Relaxed structures from a DFT study of these cases:
- an O vacancy with added 2 F near the interface of amorphous HfO2 on amorphous InGaZnO4
- an O vacancy near the interface of amorphous HfO2 on amorphous InGaZnO4

They can include metastable forms and reference structures, such as a clean host or a free molecule. Learned potentials proposed many of the starting structures, and made any amorphous part.

A periodic cell (F2Ga20Hf40In20O159Zn20), relaxed in r2SCAN:
261
Lattice="11 0 0 0 11 0 0 0 26.3517" pbc="T T T"
O 7.897 1.025 0.068
O 6.071 8.404 0.103
In 1.737 9.325 0.251
O 5.176 0.109 0.5
O 4.386 5.727 0.466
Ga 0.88 4.362 0.723
O 3.447 8.281 0.716
In 9.534 2.205 0.878
O 10.395 5.628 0.941
Zn 5.245 2.046 1.011
O 0.209 7.99 1.124
Zn 6.984 7.505 1.6
O 7.625 9.779 1.56
O 7.191 5.434 1.68
In 4.849 9.584 1.848
In 1.887 1.063 1.917
In 9.703 9.596 1.862
O 0.748 10.318 1.854
O 0.751 2.862 1.988
O 1.851 5.381 2.001
Zn 7.28 0.615 2.063
O 3.665 2.171 2.21
In 3.634 6.622 2.248
Ga 8.99 5.53 2.27
O 8.793 7.473 2.312
O 6.638 2.441 2.359
Ga 0.637 6.778 2.469
O 9.268 0.878 2.638
O 9.227 3.682 2.658
O 5.374 7.762 2.796
Zn 2.949 3.79 2.903
Zn 6.183 4.231 2.874
O 3.202 10.457 2.854
O 1.964 7.838 3.147
O 5.85 10.886 3.403
O 4.51 4.892 3.471
Ga 1.603 9.631 3.583
Zn 4.229 0.953 3.724
O 10.461 5.952 3.67
Zn 8.139 2.471 3.847
In 0.106 3.866 3.796
O 10.338 9.323 3.93
O 1.227 0.648 4.1
O 7.672 6.012 4.527
In 9.133 7.633 4.522
In 10.193 0.413 4.59
O 1.996 4.015 4.595
In 5.8 7.213 4.769
Ga 6.843 10.405 4.843
O 3.679 6.837 4.94
O 6.771 3.289 5.033
O 7.303 8.679 4.999
O 8.169 0.707 5.226
O 10.197 2.659 5.2
O 3.736 1.756 5.398
O 2.058 9.453 5.444
In 3.654 4.821 5.555
Ga 7.267 4.83 5.881
In 2.019 0.65 6.093
Zn 5.426 2.187 6.062
Ga 2.996 8.025 6.118
O 5.97 0.11 6.325
O 5.642 5.622 6.319
O 9.919 7.549 6.479
O 10.96 10.77 6.49
O 4.757 8.486 6.706
Zn 0.396 8.825 6.766
Ga 10.628 3.081 6.944
Ga 7.728 1.002 7.083
O 0.071 4.793 7.429
O 8.338 4.915 7.384
O 1.826 7.448 7.399
Ga 4.873 10.159 7.466
O 0.995 1.953 7.608
O 3.279 4.509 7.577
Ga 9.759 6.124 7.58
O 6.452 2.271 7.699
Zn 5.55 6.98 7.727
O 3.14 10.744 7.706
O 9.184 2.191 7.759
Zn 1.741 5.628 8.089
O 8.449 10.614 8.061
In 10.395 0.412 8.425
O 7.193 7.28 8.68
O 0.593 9.557 8.827
In 7.789 3.487 8.911
O 5.741 10.423 9.041
Zn 2.003 2.304 9.176
In 7.551 9.205 9.248
Ga 4.191 4.548 9.259
O 4.496 6.458 9.25
O 10.242 6.699 9.322
Ga 2.373 10.02 9.255
Zn 5.485 1.404 9.439
O 3.92 2.695 9.564
O 6.085 4.492 10.007
O 3.629 8.924 10.012
O 2.393 5.401 10.111
Ga 10.886 8.357 10.059
O 2.142 0.494 10.278
O 7.167 1.97 10.255
O 10.104 0.943 10.388
In 6.313 6.608 10.549
Ga 3.139 7.152 10.53
O 9.005 3.985 10.578
O 9.263 9.058 10.592
Ga 9.608 5.711 10.764
O 1.318 2.785 10.953
O 1.379 7.902 11.051
O 6.476 8.77 11.079
Ga 4.918 9.85 11.108
O 5.04 0.68 11.302
In 8.324 0.667 11.329
Zn 0.643 0.602 11.554
In 3.378 1.859 11.578
Ga 1.679 4.44 11.647
O 8.166 6.452 11.613
Zn 6.771 3.355 11.682
O 10.97 5.249 11.903
O 4.528 6.758 11.869
O 3.45 3.927 12.193
In 9.872 3.241 12.439
In 8.553 8.455 12.532
O 0.281 9.928 12.539
O 7.935 2.181 12.846
O 4.248 9.427 12.798
Ga 4.442 5.251 12.88
Ga 1.057 8.306 12.944
O 7.979 10.497 12.961
O 6.185 4.553 13.126
O 10.724 1.515 13.162
O 2.594 1.001 13.297
O 1.993 6.676 13.41
O 10.365 7.507 13.377
Zn 5.524 8.277 13.524
O 1.063 3.893 13.582
Zn 7.748 5.796 13.717
O 7.216 7.618 13.856
O 9.312 4.593 13.99
Zn 10.301 10.667 13.956
Hf 0.169 5.737 14.12
Zn 3.282 10.341 14.149
Hf 1.365 2.084 14.438
Hf 7.382 0.929 14.534
O 4.248 5.499 14.72
O 1.882 8.852 14.72
O 5.604 2.188 14.844
Hf 5.645 4.157 15.312
Hf 2.986 7.132 15.263
O 8.937 10.83 15.321
O 4.729 8.214 15.363
O 0.646 0.283 15.492
O 8.33 2.312 15.699
O 1.567 5.704 15.742
O 6.083 10.812 15.675
O 2.772 2.58 15.826
O 7.241 5.235 15.82
O 10.983 2.736 15.89
O 10.107 5.966 15.916
O 3.344 10.784 16.047
Hf 9.191 4.163 16.2
Hf 4.523 1.341 16.441
Hf 9.934 1.087 16.543
Hf 1.373 9.714 16.703
O 7.608 8.044 16.845
Hf 5.892 9.064 16.772
O 5.114 3.713 17.103
O 2.483 7.829 17.135
O 10.873 8.228 17.092
Hf 0.534 6.31 17.416
Hf 1.691 3.251 17.481
O 10.802 4.247 17.63
Hf 7.038 6.242 17.839
O 10.53 10.571 17.77
O 5.26 7.319 17.899
O 5.829 1.31 17.985
O 8.349 4.579 17.971
Hf 9.151 8.781 18.111
O 9.329 1.928 18.281
O 3.409 2.182 18.287
O 1.961 5.069 18.366
O 2.305 10.2 18.359
O 7.977 10.369 18.465
O 5.162 9.809 18.55
O 0.974 1.885 18.687
Hf 3.635 8.426 19.044
Hf 5.237 2.975 19.067
O 8.244 7.176 19.131
F 6.063 5.017 19.192
O 10.622 6.098 19.34
Hf 9.804 3.714 19.351
Hf 9.807 0.385 19.633
Hf 6.408 0.168 19.736
Hf 2.583 0.771 19.682
O 1.757 7.733 19.724
O 10.084 9.071 19.91
O 6.967 2.329 20.017
F 3.568 5.389 20.012
O 4.6 1.218 20.335
Hf 1.485 5.747 20.347
O 8.611 4.691 20.626
O 3.043 9.894 20.626
O 0.652 0.171 20.665
O 0.453 4.033 20.704
O 9.823 2.115 20.751
O 4.368 7.674 20.765
O 8.214 0.085 20.851
O 5.021 3.707 21.031
Hf 9.289 6.609 20.953
Hf 0.871 9.094 21.047
O 2.393 2.151 21.296
O 6.04 9.964 21.478
Hf 7.172 3.559 21.633
O 0.177 7.061 21.729
Hf 0.483 2.231 21.835
Hf 4.526 5.755 21.811
O 7.956 7.858 21.806
O 2.44 5.899 22.141
O 6.511 5.42 22.175
Hf 4.214 9.232 22.28
Hf 4.17 2.258 22.361
Hf 7.966 9.784 22.375
O 2.117 8.693 22.636
O 10.125 9.567 22.572
O 4.044 0.226 22.863
O 6.146 2.301 22.941
O 9.012 5.794 22.914
O 8.526 3.083 23.163
O 5.044 7.42 23.181
O 4.094 4.274 23.254
O 0.692 0.812 23.451
O 0.348 3.365 23.502
Hf 1.479 7 23.523
Hf 7.273 6.774 23.567
O 8.569 0.193 23.97
O 7.321 8.783 24.105
O 3.279 2.107 24.326
Hf 9.672 4.398 24.292
Hf 10.437 10.441 24.363
O 6.143 0.273 24.6
Hf 7.364 1.961 24.56
O 0.063 6.022 24.644
O 3.944 9.285 24.576
O 2.922 6.368 24.758
Hf 4.14 0.242 24.92
O 5.89 5.822 24.869
O 0.605 8.643 24.908
Hf 1.212 2.08 25.011
Hf 4.024 4.347 25.24
O 8.445 6.33 25.325
Hf 4.567 7.417 25.358
O 8.295 3.542 25.64
O 5.586 3.075 25.747
Hf 7.285 10.014 25.811
O 10.794 0.847 25.905
O 10.768 3.392 25.912
Hf 10.123 7.271 25.9
O 9.308 9.278 25.91
O 2.285 3.685 26.045
O 2.378 0.397 26.14
Zn 6.931 4.848 26.207

A periodic cell (F2Ga20Hf40In20O159Zn20), relaxed in r2SCAN:
261
Lattice="11 0 0 0 11 0 0 0 26.3517" pbc="T T T"
O 7.937 0.999 0.056
O 6.123 8.366 0.11
In 1.784 9.278 0.262
O 4.455 5.675 0.437
O 5.224 0.07 0.467
Ga 0.94 4.325 0.724
O 3.512 8.241 0.664
In 9.568 2.155 0.889
O 10.422 5.565 0.883
Zn 5.281 2.007 1.001
O 0.26 7.932 1.133
O 7.665 9.758 1.538
Zn 7.021 7.472 1.613
O 7.229 5.402 1.698
In 4.894 9.558 1.828
O 0.788 10.279 1.845
In 1.922 1.031 1.904
In 9.737 9.551 1.855
O 0.828 2.849 2.006
O 1.897 5.37 1.985
Zn 7.314 0.584 2.064
O 3.702 2.143 2.192
Ga 9.047 5.492 2.228
In 3.695 6.581 2.2
O 8.832 7.436 2.302
O 6.675 2.417 2.352
Ga 0.706 6.76 2.5
O 9.304 0.833 2.628
O 9.267 3.642 2.645
O 5.404 7.739 2.79
O 3.236 10.437 2.826
Zn 2.984 3.753 2.915
Zn 6.221 4.202 2.922
O 2.037 7.831 3.13
O 5.876 10.86 3.393
O 4.532 4.881 3.473
O 10.497 5.918 3.645
Ga 1.646 9.617 3.578
Zn 4.258 0.927 3.715
In 0.133 3.832 3.8
Zn 8.166 2.459 3.866
O 10.358 9.286 3.921
O 1.238 0.63 4.081
In 9.14 7.605 4.512
In 10.198 0.378 4.578
O 2.019 4.009 4.593
O 7.675 6.002 4.551
In 5.811 7.209 4.775
Ga 6.849 10.398 4.858
O 6.77 3.296 5.023
O 3.7 6.846 4.957
O 7.314 8.672 4.988
O 8.168 0.712 5.218
O 10.189 2.644 5.194
O 3.74 1.738 5.375
O 2.079 9.458 5.433
In 3.657 4.837 5.562
Ga 7.259 4.826 5.906
In 2.014 0.652 6.082
Zn 5.411 2.197 6.064
Ga 3.007 8.036 6.127
O 5.962 0.116 6.328
O 5.637 5.622 6.339
O 9.916 7.528 6.467
O 10.956 10.749 6.47
O 4.754 8.513 6.726
Zn 0.388 8.808 6.762
Ga 10.604 3.076 6.944
Ga 7.7 1.017 7.083
O 0.049 4.79 7.42
O 8.308 4.923 7.421
O 1.813 7.449 7.378
Ga 4.853 10.188 7.486
O 0.975 1.946 7.585
O 3.259 4.518 7.578
Ga 9.739 6.121 7.59
O 6.426 2.292 7.704
Zn 5.527 6.992 7.737
O 3.113 10.763 7.711
O 9.152 2.199 7.756
O 8.408 10.601 8.025
Zn 1.715 5.635 8.08
In 10.357 0.391 8.39
O 7.144 7.327 8.71
O 0.559 9.547 8.81
In 7.756 3.492 8.944
O 5.695 10.479 9.072
Zn 1.966 2.307 9.164
Ga 4.151 4.572 9.268
O 4.45 6.481 9.255
O 10.195 6.706 9.328
In 7.502 9.254 9.288
Ga 2.326 10.043 9.256
Zn 5.43 1.449 9.486
O 3.871 2.729 9.589
O 6.033 4.514 10.041
O 3.589 8.95 10.007
O 2.332 5.448 10.096
Ga 10.837 8.37 10.058
O 2.087 0.512 10.281
O 10.068 0.924 10.332
O 7.123 1.992 10.29
Ga 3.083 7.188 10.541
O 8.95 4.016 10.615
In 6.243 6.65 10.559
O 9.213 9.051 10.595
Ga 9.527 5.754 10.781
O 1.268 2.822 10.921
O 1.33 7.957 11.064
O 6.401 8.816 11.111
Ga 4.848 9.909 11.115
O 4.946 0.74 11.345
In 8.347 0.758 11.383
Zn 0.58 0.628 11.553
In 3.272 1.913 11.617
Ga 1.586 4.482 11.606
O 8.078 6.488 11.63
Zn 6.665 3.384 11.717
O 10.913 5.322 11.903
O 4.462 6.789 11.884
O 3.33 3.986 12.223
In 9.767 3.34 12.523
In 8.495 8.481 12.544
O 0.167 9.975 12.558
O 4.143 9.485 12.798
O 7.812 2.236 12.907
Ga 4.355 5.285 12.908
Ga 0.962 8.368 12.951
O 7.963 10.537 12.965
O 10.556 1.529 13.063
O 6.068 4.557 13.197
O 2.401 1.077 13.309
O 1.934 6.739 13.413
O 10.295 7.544 13.388
Zn 5.454 8.36 13.502
O 0.901 3.918 13.595
Zn 7.562 5.851 13.73
O 7.137 7.691 13.893
Zn 10.086 10.723 13.925
O 9.17 4.75 13.976
Hf 0.149 5.795 14.134
Zn 3.117 10.414 14.101
Hf 1.13 2.111 14.501
Hf 7.197 0.997 14.568
O 4.178 5.56 14.74
O 1.771 8.912 14.717
O 5.399 2.223 14.882
Hf 2.942 7.233 15.234
O 4.689 8.257 15.348
Hf 5.462 4.176 15.436
O 8.724 10.86 15.353
O 0.423 0.336 15.485
O 10.494 2.764 15.641
O 5.904 10.818 15.68
O 8.002 2.34 15.825
O 1.632 5.768 15.765
O 2.466 2.516 15.917
O 7.084 5.177 15.941
O 10.175 5.976 15.928
O 3.151 10.79 16.027
Hf 9.061 4.254 16.104
Hf 9.702 1.144 16.537
Hf 4.42 1.264 16.468
Hf 1.283 9.828 16.707
Hf 5.867 9.012 16.781
O 7.601 8.054 16.98
O 4.498 3.632 17.078
O 2.425 7.897 17.137
O 10.841 8.267 17.106
Hf 0.631 6.389 17.419
O 0.212 4.242 17.527
Hf 2.088 3.427 17.688
O 10.497 10.682 17.791
O 8.693 4.838 17.931
O 5.209 7.339 17.871
O 5.841 1.284 17.959
Hf 7.039 6.305 18.148
Hf 9.175 8.861 18.136
O 3.402 1.887 18.304
O 9.374 2.038 18.318
O 2.201 10.25 18.402
F 6.353 4.393 18.479
O 5.118 9.824 18.538
O 8.002 10.482 18.525
O 2.3 5.286 18.616
O 1.066 2.253 18.983
Hf 3.533 8.483 19.003
Hf 5.184 2.864 19.063
Hf 10.102 3.785 19.223
O 8.398 7.291 19.228
O 10.707 6.036 19.313
Hf 9.742 0.461 19.682
O 1.644 7.82 19.712
Hf 6.398 0.143 19.779
Hf 2.533 0.777 19.795
O 10.093 9.199 19.932
F 6.169 6.165 20.046
O 6.878 2.272 20.138
O 4.593 1.206 20.402
O 8.687 4.672 20.45
Hf 1.509 5.842 20.407
O 0.583 0.247 20.7
O 4.481 3.906 20.681
O 4.178 7.589 20.683
O 3.012 9.901 20.652
O 9.73 2.251 20.803
O 0.484 4.146 20.848
Hf 9.365 6.509 20.949
O 8.2 0.106 20.956
Hf 0.828 9.153 21.093
O 2.388 2.087 21.448
O 6.068 9.836 21.439
Hf 7.676 3.363 21.65
Hf 4.771 5.742 21.679
O 0.221 7.04 21.76
Hf 0.471 2.296 21.87
O 8.059 7.738 21.866
O 2.632 5.904 22.051
Hf 4.241 2.311 22.324
O 6.643 5.07 22.276
Hf 4.231 9.185 22.255
Hf 8.008 9.686 22.403
O 2.143 8.672 22.648
O 10.169 9.515 22.589
O 4.097 0.198 22.835
O 9.085 5.556 22.847
O 6.262 2.34 22.856
O 5.197 7.323 23.07
O 4.237 4.254 23.195
O 8.784 2.845 23.288
O 0.672 0.81 23.458
Hf 7.354 6.62 23.537
Hf 1.595 6.944 23.488
O 0.489 3.384 23.56
O 8.582 0.051 24.019
O 7.339 8.681 24.113
O 3.37 2.101 24.313
Hf 9.765 4.37 24.378
Hf 10.476 10.407 24.393
O 4.068 9.215 24.486
O 6.187 0.258 24.569
Hf 7.376 1.95 24.583
O 0.169 5.989 24.627
O 3.036 6.312 24.71
Hf 4.191 0.198 24.868
O 5.97 5.79 24.882
O 0.671 8.598 24.909
Hf 1.278 2.032 25.01
Hf 4.07 4.309 25.176
O 8.569 6.263 25.237
Hf 4.675 7.377 25.324
O 5.646 3.038 25.729
O 8.318 3.541 25.658
Hf 7.337 9.974 25.782
O 10.856 0.785 25.933
O 10.824 3.305 25.944
Hf 10.209 7.238 25.88
O 9.361 9.217 25.921
O 2.333 3.667 26.02
O 2.438 0.34 26.099
Zn 6.909 4.77 26.257

A periodic cell (F2Ga20Hf40In20O159Zn20), relaxed in r2SCAN:
261
Lattice="11 0 0 0 11 0 0 0 26.3517" pbc="T T T"
O 7.913 1.036 0.043
O 6.084 8.421 0.074
In 1.733 9.354 0.232
O 5.178 0.126 0.497
O 4.377 5.756 0.465
Ga 0.88 4.378 0.72
O 3.443 8.309 0.713
In 9.536 2.217 0.876
O 10.403 5.653 0.937
Zn 5.244 2.066 1.007
O 0.204 8.02 1.111
O 7.633 9.792 1.539
Zn 6.991 7.527 1.585
O 7.194 5.452 1.672
In 4.844 9.604 1.846
O 0.75 10.338 1.847
In 1.892 1.078 1.931
In 9.706 9.615 1.858
Zn 7.28 0.625 2.045
O 0.754 2.876 1.986
O 1.852 5.396 1.996
O 3.673 2.182 2.216
O 6.653 2.456 2.34
Ga 8.992 5.545 2.264
In 3.631 6.642 2.253
O 8.796 7.49 2.312
Ga 0.629 6.792 2.449
O 9.268 0.888 2.634
O 9.231 3.696 2.652
O 5.38 7.78 2.784
Zn 2.951 3.808 2.892
Zn 6.189 4.242 2.861
O 3.201 10.468 2.862
O 1.955 7.85 3.137
O 5.856 10.901 3.392
O 4.518 4.901 3.461
Ga 1.596 9.64 3.582
Zn 4.231 0.962 3.732
O 10.463 5.965 3.663
Zn 8.141 2.479 3.84
In 0.108 3.879 3.798
O 10.347 9.334 3.925
O 1.227 0.653 4.105
O 7.678 6.014 4.524
In 9.14 7.639 4.521
In 10.194 0.42 4.595
O 2.002 4.024 4.587
In 5.806 7.217 4.757
Ga 6.847 10.411 4.832
O 3.681 6.841 4.92
O 6.771 3.287 5.03
O 7.308 8.685 4.987
O 8.172 0.71 5.224
O 10.199 2.664 5.198
O 3.734 1.754 5.408
O 2.057 9.452 5.443
In 3.662 4.824 5.547
Ga 7.27 4.83 5.876
In 2.02 0.643 6.103
Zn 5.427 2.187 6.067
Ga 2.999 8.022 6.108
O 5.97 0.11 6.313
O 5.644 5.626 6.306
O 9.92 7.546 6.481
O 10.96 10.768 6.496
O 4.761 8.482 6.693
Zn 0.4 8.822 6.769
Ga 10.626 3.073 6.947
Ga 7.731 0.996 7.082
O 0.075 4.787 7.416
O 8.338 4.905 7.383
O 1.833 7.436 7.389
Ga 4.879 10.155 7.455
O 0.993 1.945 7.616
O 3.288 4.491 7.568
Ga 9.759 6.114 7.576
O 6.455 2.261 7.702
Zn 5.549 6.974 7.723
O 3.143 10.729 7.713
O 9.185 2.183 7.767
Zn 1.75 5.613 8.075
O 8.455 10.606 8.055
In 10.395 0.403 8.44
O 7.19 7.267 8.679
O 0.602 9.545 8.826
In 7.779 3.479 8.916
O 5.751 10.415 9.025
Zn 2.005 2.286 9.181
O 4.489 6.448 9.233
In 7.551 9.194 9.236
Ga 4.19 4.533 9.258
O 10.248 6.674 9.321
Ga 2.387 10.001 9.265
Zn 5.477 1.374 9.445
O 3.922 2.673 9.565
O 6.08 4.484 10.011
Ga 10.891 8.334 10.046
O 3.635 8.911 10.049
O 2.398 5.37 10.1
O 2.131 0.471 10.288
O 7.144 1.971 10.272
O 10.078 0.929 10.408
Ga 3.142 7.124 10.531
O 9.012 3.961 10.575
In 6.307 6.603 10.553
O 9.27 9.037 10.575
Ga 9.62 5.686 10.768
O 1.322 2.756 10.962
O 1.379 7.88 11.045
O 6.498 8.763 11.075
Ga 4.926 9.805 11.162
O 5.034 0.64 11.316
In 8.284 0.653 11.338
Zn 0.626 0.569 11.559
In 3.374 1.832 11.579
Ga 1.699 4.412 11.643
O 8.169 6.422 11.606
Zn 6.748 3.353 11.701
O 4.522 6.72 11.844
O 10.988 5.208 11.898
O 3.469 3.902 12.189
In 9.867 3.208 12.424
In 8.559 8.43 12.506
O 0.266 9.904 12.555
O 7.895 2.155 12.873
Ga 4.446 5.239 12.89
Ga 1.046 8.274 12.938
O 4.298 9.39 12.865
O 7.993 10.48 12.977
O 10.72 1.499 13.179
O 6.18 4.532 13.163
O 2.595 0.973 13.304
O 2.014 6.657 13.403
O 10.37 7.461 13.358
O 1.101 3.86 13.591
Zn 7.766 5.771 13.72
Zn 5.585 8.336 13.708
O 7.259 7.603 13.855
Zn 10.239 10.653 13.943
O 9.346 4.556 13.976
Hf 0.204 5.704 14.111
Zn 3.239 10.298 14.144
Hf 1.368 2.058 14.445
Hf 7.345 0.926 14.564
O 4.253 5.505 14.727
O 1.861 8.821 14.715
O 5.573 2.222 15.011
Hf 3.01 7.146 15.277
O 8.878 10.821 15.334
Hf 5.638 4.196 15.385
O 0.591 0.253 15.499
O 4.757 8.198 15.484
O 8.336 2.3 15.704
O 1.597 5.691 15.744
O 6.004 10.79 15.668
O 2.801 2.559 15.837
O 7.307 5.199 15.753
O 0.006 2.725 15.907
O 10.139 5.933 15.901
O 3.227 10.733 16.045
Hf 9.193 4.163 16.187
Hf 9.904 1.085 16.531
Hf 4.465 1.207 16.468
Hf 1.322 9.679 16.7
O 7.619 7.829 16.815
Hf 6.017 9.083 16.932
O 2.447 7.813 17.147
O 10.825 8.196 17.084
O 5.327 4.229 17.311
Hf 0.54 6.299 17.402
Hf 1.674 3.231 17.477
O 10.784 4.227 17.655
O 10.369 10.53 17.752
O 5.858 1.442 17.942
Hf 6.958 6.126 17.854
O 8.319 4.523 17.973
O 5.284 7.418 18.035
Hf 9.074 8.685 18.099
O 7.554 10.049 18.221
O 9.317 1.872 18.304
O 3.451 2.241 18.26
O 1.959 5.04 18.365
O 2.167 10.201 18.386
O 4.946 9.979 18.482
O 0.98 1.824 18.668
Hf 3.623 8.443 19.045
Hf 5.262 3.077 19.069
O 8.224 7.105 19.144
O 10.639 6.124 19.335
Hf 9.775 3.674 19.355
F 6.194 5.13 19.507
Hf 9.975 0.37 19.639
Hf 6.378 0.209 19.656
Hf 2.63 0.765 19.681
O 1.772 7.727 19.734
O 10.092 9.089 19.869
O 6.972 2.377 20.016
F 3.593 5.434 19.978
O 4.618 1.24 20.314
Hf 1.491 5.736 20.329
O 3.059 9.907 20.619
O 8.242 10.997 20.612
O 0.723 0.175 20.708
O 0.456 4.024 20.679
O 8.655 4.677 20.659
O 9.856 2.085 20.772
O 4.376 7.707 20.78
Hf 9.288 6.606 20.944
O 4.99 3.719 21.039
Hf 0.885 9.077 21.04
O 2.413 2.165 21.271
O 6.053 10.019 21.434
Hf 7.161 3.604 21.638
O 0.18 7.076 21.727
Hf 0.513 2.257 21.846
Hf 4.537 5.786 21.795
O 7.964 7.88 21.785
O 2.448 5.902 22.123
O 6.508 5.44 22.215
Hf 4.229 9.255 22.278
Hf 7.976 9.815 22.291
Hf 4.173 2.28 22.367
O 10.136 9.611 22.521
O 2.136 8.697 22.624
O 4.054 0.247 22.858
O 6.153 2.321 22.931
O 9.009 5.828 22.925
O 8.531 3.113 23.148
O 5.056 7.453 23.186
O 4.101 4.298 23.255
O 0.71 0.835 23.453
O 0.359 3.393 23.504
Hf 1.486 7.006 23.509
Hf 7.273 6.818 23.574
O 8.574 0.243 23.892
O 7.338 8.844 24.05
O 3.28 2.127 24.322
Hf 9.677 4.418 24.282
Hf 10.425 10.469 24.332
Hf 7.378 1.98 24.542
O 6.145 0.302 24.598
O 0.067 6.039 24.639
O 3.939 9.31 24.577
O 2.924 6.382 24.745
Hf 4.144 0.265 24.919
O 5.892 5.856 24.877
O 0.604 8.666 24.882
Hf 1.217 2.092 25.021
Hf 4.025 4.372 25.238
O 8.438 6.382 25.332
Hf 4.56 7.438 25.361
O 8.296 3.568 25.625
O 5.585 3.103 25.75
Hf 7.286 10.03 25.787
O 10.789 0.855 25.889
O 10.766 3.404 25.913
Hf 10.128 7.301 25.882
O 9.308 9.309 25.874
O 2.286 3.704 26.042
O 2.381 0.427 26.142
Zn 6.929 4.864 26.2
